Simulation summary

At the HISS level, Ag substituting for W in scheelite-type WBaO4 in I41/a, tetragonal (1 in 4) shows a computed energy gap between occupied and unoccupied states of 2.619 eV, a net magnetic moment of the simulation cell (spin only) of 3 μ_B and a maximum site-projected spin moment of 0.814 μ_B.
At the GGA-PBEsol level, Ga4In2As5Sb in Pm, monoclinic shows a computed energy gap between occupied and unoccupied states of 0.000 eV.
At the HSE06+D3(BJ) level, ZrHf3S5Te3 in Pm, monoclinic shows a computed energy gap between occupied and unoccupied states of 0.000 eV.
At the HISS level, Sb substituting for Se in a sheet of In2S2Se (25% Sb) (remark: doubtful: the moment doesn't fit the electron count, so bands are partly filled on this k-mesh) shows a computed energy gap between occupied and unoccupied states of 0.000 eV, a net magnetic moment of the simulation cell (spin only) of 1.5 μ_B and a maximum site-projected spin moment of 0.485 μ_B.
According to HSE, In substituting for Sn in SnGe6Si in Pm, monoclinic (1 in 4) has a computed energy gap between occupied and unoccupied states of 0.000 eV.
At the GGA-PBEsol level, Al substituting for Hg (site 8 of 8) in Hg8Cd2S5Se5 in Cm, monoclinic (1 in 16) shows a computed energy gap between occupied and unoccupied states of 0.000 eV.
According to GW (G0W0@r²SCAN), H substituting for O in scheelite-type YVO4 in I41/a (6.25% H) has a computed energy gap between occupied and unoccupied states of 2.268 eV.
At the HSE level, Bi substituting for Te (site 2 of 4) in Cu6BaSeTe6 in P2, monoclinic (8.33% Bi) shows a computed energy gap between occupied and unoccupied states of 0.000 eV.